Simulation summary

BaZnAsP in Imm2 by r2SCAN+rVV10 → net magnetic moment 0.00 μB/atom
rhombohedral BiPdTe3 in R3m by PBE → formation energy -0.21 eV/atom
tetragonal BaMgPF in P4/nmm by HSE06 → calculated band gap 2.46 eV
tetragonal GaSb2O6 in P42/mnm by r2SCAN → formation energy -1.58 eV/atom